Q: What does r2SCAN+rVV10 give for the band of the antisymmetric deformation of CH3 bonded to N (mixed with the scissor of CH2 bonded to C and N; antisymmetric deformation of CH3 bonded to C; the higher in wavenumber of 2 such; 7 modes per cell) at the reacting site after the step Hf(NEtMe)4 → Hf(NEtMe)3* + NEtMe* on bare β-Si3N4(0001) (1.5 nm² cell) (remark: such values missed their lab check in r2SCAN+rVV10; the product may have lower forms)?
A: The intensity-weighted mean harmonic frequency is 1503 cm⁻¹ and the harmonic wavenumber after deuteration (H → D) is 1069 cm⁻¹.